Relaxed structures from a DFT study of amorphous Ti45B30N25; melt-quenched

They can include metastable forms, forms that only their symmetry keeps from distorting, and reference structures, such as a clean host or a free molecule. Many lattices were held, and may come from another functional. Learned potentials proposed many of the starting structures, and made any amorphous part.

A cell of the glass (42 B, 35 N and 63 Ti atoms), relaxed in PBEsol with its volume free:
140
Lattice="11.286 0 0 0 11.286 0 0 0 11.286" pbc="T T T"
Ti 6.934 5.369 0.092
N 2.508 5.936 0.19
Ti 8.688 0.963 0.285
B 3.631 6.93 0.275
N 7.72 7.305 0.424
Ti 0.655 5.013 0.457
Ti 1.465 8.059 0.514
B 10.471 8.22 0.486
Ti 8.513 9.186 0.452
N 2.359 10.025 0.512
B 11.056 9.744 0.563
Ti 3.589 0.248 1.048
N 5.343 1.201 1.133
Ti 6.441 2.881 1.166
N 0.789 3.078 1.239
Ti 9.235 3.825 1.174
Ti 5.85 7.539 1.154
B 10.855 6.983 1.429
B 10.106 10.798 1.443
B 4.667 9.359 1.613
B 4.222 3.671 1.721
B 3.693 7.89 1.681
B 2.952 9.402 1.709
Ti 6.33 10.891 1.835
Ti 10.891 1.602 1.867
N 7.553 4.592 1.923
B 10.329 5.608 2.133
B 8.614 10.912 2.104
Ti 3.001 5.634 2.153
Ti 8.375 6.74 2.231
Ti 1.254 10.723 2.225
B 0.705 6.281 2.477
Ti 2.19 2.377 2.657
Ti 10.548 8.926 2.704
N 9.78 2.817 2.881
N 3.104 0.641 2.951
N 6.557 7.05 3.015
Ti 4.851 1.78 3.105
Ti 0.247 4.163 3.115
Ti 5.929 4.929 3.11
Ti 8.096 1.56 3.294
B 3.881 3.84 3.357
Ti 2.038 8.087 3.361
N 0.57 0.926 3.524
Ti 4.086 10.325 3.726
N 9.108 8.024 3.842
Ti 7.932 9.699 3.777
N 6.051 10.069 3.839
Ti 8.695 4.263 3.923
Ti 4.836 7.412 3.872
B 2.341 4.364 4.022
B 1.563 5.934 3.972
B 6.171 0.274 4.154
B 3.935 5.317 4.27
B 0.815 9.683 4.26
Ti 10.505 6.514 4.373
N 3.516 8.638 4.533
B 0.106 11.143 4.462
Ti 10.679 2.19 4.689
B 1.591 2.968 4.653
Ti 7.579 6.971 4.839
Ti 2.317 0.742 4.907
N 10.471 4.444 4.898
N 7.052 4.946 4.913
B 0.543 8.267 5.036
B 4.821 0.842 5.249
N 8.659 2.494 5.19
B 1.478 6.922 5.4
Ti 9.979 9.315 5.464
N 10.503 0.132 5.603
Ti 3.626 3.227 5.634
B 3.08 5.807 5.742
N 5.78 7.451 5.798
Ti 6.022 9.45 5.812
N 7.996 9.882 5.774
Ti 8.563 0.528 5.946
Ti 5.434 5.516 5.857
Ti 0.913 4.786 5.999
Ti 2.322 9.174 5.984
B 4.076 10.803 6.094
B 1.276 2.394 6.155
Ti 6.969 3.158 6.157
N 9.267 7.605 6.494
B 3.917 1.125 6.694
Ti 9.703 3.734 6.789
B 2.383 6.877 6.936
N 5.06 3.862 7.093
B 2.347 1.541 7.225
N 7.302 1.496 7.186
N 10.705 5.447 7.201
Ti 0.031 7.426 7.207
Ti 0.201 0.232 7.481
Ti 5.825 0.379 7.495
N 7.938 4.307 7.512
Ti 8.312 9.015 7.578
Ti 4.686 7.585 7.688
Ti 3.475 4.971 7.794
Ti 8.88 6.165 7.781
B 2.425 8.307 8.031
N 6.361 8.947 7.97
B 1.229 9.594 8.146
Ti 1.045 3.04 8.18
Ti 3.279 10.821 8.238
B 9.42 10.865 8.301
Ti 6.196 4.825 8.485
Ti 8.615 1.524 8.633
Ti 4.051 2.536 8.556
N 10.224 2.97 8.551
B 5.27 9.363 8.833
B 2.047 1.327 8.991
Ti 11.207 5.153 9.091
N 4.582 6.046 9.121
N 10.35 7.15 9.08
N 5.147 10.72 9.305
B 2.528 4.086 9.499
B 1.509 8.56 9.498
B 10.244 0.26 9.611
Ti 8.622 4.01 9.576
N 7.773 5.88 9.551
Ti 2.537 6.595 9.55
Ti 10.504 9.176 9.639
B 0.385 7.202 9.747
Ti 6.959 7.658 9.683
N 8.462 8.951 9.681
Ti 7.163 10.446 9.721
N 3.109 0.945 10.017
N 7.304 0.998 10.094
N 1.183 3.856 10.056
B 6.018 3.46 10.221
B 4.863 6.885 10.33
Ti 1.391 10.852 10.306
Ti 5.272 1.148 10.411
B 7.323 2.423 10.375
Ti 10.942 2.373 10.382
Ti 3.917 9.046 10.65
N 10.156 4.519 10.797
Ti 9.416 6.469 10.776
Ti 4.262 4.685 10.862
Ti 2.291 2.541 11.108
B 10.739 0.044 11.232

A cell of the glass (42 B, 35 N and 63 Ti atoms), relaxed in PBEsol with its volume free:
140
Lattice="11.2784 0 0 0 11.2784 0 0 0 11.2784" pbc="T T T"
Ti 5.066 6.985 0.023
Ti 8.438 11.076 0.044
Ti 10.092 1.956 0.055
Ti 3.153 1.05 0.237
B 6.295 4.507 0.205
Ti 4.273 3.629 0.313
Ti 7.723 8.291 0.355
N 2.232 4.33 0.463
Ti 0.148 4.239 0.647
B 7.19 5.992 0.604
N 9.613 7.702 1.006
Ti 8.421 3.937 1.247
B 1.963 7.902 1.235
B 0.866 9.215 1.288
B 0.749 1.03 1.374
B 8.096 1.607 1.385
N 7.567 9.856 1.541
B 1.897 10.922 1.488
N 9.973 5.1 1.622
N 0.024 2.346 1.725
N 3.846 2.303 1.839
Ti 2.934 5.831 1.836
Ti 0.052 6.776 1.844
B 6.484 7.168 1.804
Ti 5.557 9.37 1.82
Ti 5.766 1.66 1.857
Ti 9.65 9.455 1.867
Ti 1.935 2.887 2.132
B 0.396 10.594 2.316
Ti 6.149 4.997 2.36
Ti 9.975 0.892 2.54
Ti 8.735 6.572 2.463
B 4.896 7.075 2.51
Ti 3.512 0.538 2.906
N 5.476 11.205 2.937
Ti 2.358 9.267 3.063
B 1.372 4.794 3.157
N 4.573 8.387 3.323
Ti 7.482 10.874 3.272
N 6.027 3.112 3.38
Ti 10.562 3.755 3.381
Ti 7.838 2.468 3.483
Ti 4.162 3.272 3.727
B 8.362 4.555 3.738
N 10.514 6.849 3.654
B 4.471 5.595 3.804
N 2.444 1.967 3.92
N 7.56 5.805 3.932
B 8.546 8.826 3.92
B 2.793 5.199 4.046
Ti 10.959 8.912 4.124
Ti 6.43 7.468 4.227
Ti 0.948 0.594 4.368
N 1.631 8.118 4.468
Ti 4.772 10.092 4.55
N 2.837 10.731 4.524
B 10.034 1.707 4.563
Ti 0.863 6.263 4.669
Ti 3.502 7.41 4.745
N 7.36 9.285 4.674
B 9.955 11.194 4.791
B 8.597 0.931 4.919
Ti 6.438 4.609 5.023
Ti 9.358 6.091 5.059
N 5.098 6.201 5.093
Ti 1.801 3.467 5.232
B 11.067 2.576 5.526
B 7.163 1.503 5.602
B 10.936 4.329 5.61
Ti 3.235 1.125 5.767
N 3.784 3.044 5.844
B 5.737 0.643 5.897
Ti 8.909 3.235 5.864
Ti 2.003 9.517 5.941
B 11.113 10.51 5.932
Ti 9.039 9.426 6.067
Ti 3.788 4.992 6.194
N 11.112 9.056 6.248
B 1.028 1.71 6.341
N 8.791 7.388 6.658
B 4.048 8.624 6.652
Ti 6.35 9.743 6.68
B 1.036 0.154 6.792
Ti 5.569 2.734 6.752
B 0.559 5.242 6.764
N 5.857 4.767 7.017
B 3.237 7.178 7.001
B 7.411 7.653 6.96
Ti 9.838 0.842 7.084
B 10.119 4.895 7.087
Ti 5.467 6.795 7.118
Ti 10.702 7.352 7.115
B 1.903 6.224 7.224
B 4.783 0.52 7.304
Ti 7.92 5.505 7.253
N 8.127 10.627 7.31
B 4.074 10.111 7.378
Ti 0.182 3.188 7.649
B 1.916 4.573 7.67
Ti 7.05 0.826 8.072
N 6.775 8.392 8.124
Ti 0.02 9.908 8.26
Ti 2.596 0.017 8.519
Ti 2.156 8.34 8.591
B 5.051 10.873 8.645
N 6.463 2.65 8.665
Ti 8.779 3.324 8.749
N 0.25 7.825 8.804
Ti 8.436 9.519 9.004
Ti 5.82 4.503 9.083
Ti 0.403 5.666 9.07
Ti 3.337 5.858 9.076
Ti 4.994 8.655 9.131
Ti 4.543 1.946 9.226
B 10.478 1.857 9.163
N 7.981 5.124 9.207
N 5.293 6.497 9.229
Ti 7.235 6.93 9.404
B 8.778 1.269 9.506
N 3.961 3.928 9.528
B 10.057 0.231 9.59
N 2.564 1.536 9.709
N 1.642 9.999 9.675
B 10.989 3.374 9.839
Ti 2.081 3.394 9.857
N 8.923 7.754 9.884
N 3.347 7.75 10.053
N 10.078 10.106 10.067
B 7.707 4.593 10.538
Ti 10.783 8.195 10.605
Ti 6.989 2.318 10.664
Ti 5.62 10.933 10.719
B 1.755 5.626 10.995
Ti 9.412 6.009 10.977
N 5.136 1.64 11.099
N 0.261 6.142 11.056
Ti 0.406 10.833 11.054
B 2.761 7.066 11.216
N 5.237 9.037 11.152
Ti 2.922 9.407 11.211

A cell of the glass (42 B, 35 N and 63 Ti atoms), relaxed in PBEsol with its volume free:
140
Lattice="11.3342 0 0 0 11.3342 0 0 0 11.3342" pbc="T T T"
Ti 1.567 5.178 0.09
B 5.345 9.695 0.061
N 0.18 1.043 0.21
B 7.203 1.462 0.176
Ti 3.846 7.831 0.233
N 9.717 10.257 0.265
Ti 6.929 7.81 0.434
B 6.493 5.491 0.548
Ti 9.645 8.179 0.464
Ti 9.456 0.908 0.591
Ti 7.841 3.703 0.714
N 11.259 6.346 0.656
B 5.835 2.425 0.833
Ti 0.389 10.461 0.945
Ti 7.198 10.671 0.917
N 3.182 0.899 1.004
N 1.06 3.528 1.01
N 3.444 4.715 1.098
B 2.029 8.976 1.08
B 5.315 6.381 1.367
Ti 1.5 1.668 1.531
Ti 3.65 10.35 1.594
B 5.621 9.231 1.67
B 9.514 10.041 1.718
N 8.317 7.487 1.826
Ti 10.678 4.786 1.948
B 9.611 2.778 1.987
B 3.771 5.832 2.012
N 2.948 8.437 2.046
N 10.686 9.069 2.201
Ti 5.23 4.128 2.265
Ti 4.239 1.529 2.483
Ti 7.16 1.779 2.647
Ti 2.256 4.123 2.607
B 8.685 11.271 2.583
N 0.412 0.493 2.732
Ti 7.351 6.071 2.868
B 9.42 1.444 2.958
Ti 7.531 8.999 2.971
N 6.985 3.936 3.07
Ti 4.488 7.737 3.142
N 7.304 11.113 3.099
Ti 9.846 7.49 3.231
Ti 1.245 8.43 3.184
N 0.498 4.363 3.359
N 9.443 5.469 3.396
N 3.706 11.105 3.568
Ti 10.622 10.46 3.703
B 2.383 2.251 3.826
Ti 11.307 2.42 3.807
B 3.891 3.208 3.833
Ti 5.556 10.607 3.786
Ti 1.824 0.118 4.004
Ti 8.674 3.604 4
N 0.182 7.212 4.341
Ti 3.664 5.445 4.606
B 6.336 7.621 4.62
B 8.039 7.57 4.625
N 1.016 9.78 4.578
B 8.849 5.959 4.661
N 3.155 7.479 4.669
B 8.902 9.097 4.677
Ti 8.5 0.382 4.781
Ti 11.076 5.267 4.818
B 2.664 3.47 4.938
Ti 5.838 3.308 4.984
N 7.463 2.095 5.056
Ti 3.971 1.229 5.176
B 5.33 8.89 5.219
Ti 3.129 9.461 5.362
N 5.24 5.017 5.839
Ti 1.58 7.227 5.842
B 10.532 3.271 5.885
Ti 7.045 5.822 5.869
Ti 9.857 7.652 6.032
B 9.46 9.98 5.958
B 5.279 10.465 5.982
Ti 1.378 2.1 6.175
B 2.469 0.147 6.377
B 10.482 1.631 6.428
Ti 4.661 6.996 6.418
Ti 7.303 9.031 6.414
Ti 6.416 0.961 6.506
Ti 0.34 10.33 6.494
N 4.948 2.266 6.713
Ti 8.441 2.788 6.727
N 2.925 5.869 6.796
N 11.279 6.348 6.76
Ti 3.673 3.917 6.923
B 4.863 9.082 6.936
N 1.688 8.783 6.992
Ti 9.578 5.276 7.146
N 8.157 6.811 7.215
Ti 9.093 0.293 7.626
B 9.594 9.394 7.568
B 1.601 0.29 7.743
N 1.847 3.247 7.663
Ti 1.24 5.224 7.673
B 6.808 7.187 7.722
B 5.386 10.503 7.682
B 11.311 0.844 7.871
Ti 3.751 1.067 8.017
N 7.5 1.483 8.063
N 7.788 4.119 8.206
N 5.664 6.506 8.243
Ti 0.203 7.945 8.194
Ti 11.101 3.083 8.307
Ti 6.029 3.078 8.379
Ti 2.782 9.687 8.369
B 8.167 9.803 8.65
N 4.303 4.073 8.926
Ti 8.707 7.711 8.921
B 9.084 4.301 8.986
Ti 3.94 6.029 9.076
Ti 5.715 8.519 9.139
B 4.688 10.719 9.159
B 10.35 1.227 9.339
B 1.706 6.596 9.292
Ti 6.809 0.094 9.423
Ti 2.452 3.399 9.465
Ti 8.43 2.338 9.643
Ti 7.167 5.525 9.678
Ti 10.194 10.014 9.729
N 3.047 1.627 9.796
N 0.606 4.295 9.779
Ti 1.259 0.698 9.875
N 10.404 7.869 9.944
B 1.034 9.866 9.91
Ti 10.454 5.734 10.086
B 7.739 9.318 10.234
N 2.579 6.823 10.387
B 4.006 9.815 10.404
B 6.292 2.471 10.512
N 9.028 4.212 10.478
Ti 4.529 0.876 10.899
B 5.446 6.398 10.875
Ti 0.894 7.85 10.862
B 2.369 9.698 10.891
Ti 4.836 4.183 10.952
Ti 10.946 2.969 11.083
